DFT results

MS2 gives a sheet of Mo2SeTe3 (remark: doubtful) a conduction band minimum below the vacuum level of 4.11 eV.